Crystal  Symmetry  Case  Theory  Result
GaAl₂P₃  P3m1  -  PBEsol  calculated bandgap 1.38 eV
MgTi₂O₄  Fd3̄m  -0.8% (001) biaxial strain  PET-OMat-S (machine-learned potential)  total energy per atom referenced to zero strain 0.935 meV per atom; average in-plane normal stress (+ tensile, − compressive) -1.541 GPa